Task: estimate the r²SCAN result for a (0 0 1)-oriented surface of Ag1 Au2 Ba2 [C2/m, monoclinic].
Answer: surface energy per unit area 0.48 J m⁻²